Compound  Theory  Remark  ΔG of adsorption at 200 °C and a pressure of 10 Pa, harmonic adsorbate model [eV]  ΔG of adsorption at 300 °C and a pressure of 10 Pa, harmonic adsorbate model [eV]  ΔG of adsorption at 400 °C and a pressure of 10 Pa, harmonic adsorbate model [eV]
SiClF3 adspecies on the Si termination of tetragonal MoSi2(112)  rev-vdW-DF2  this method missed its lab check on binding energies  0.88  1.10  1.33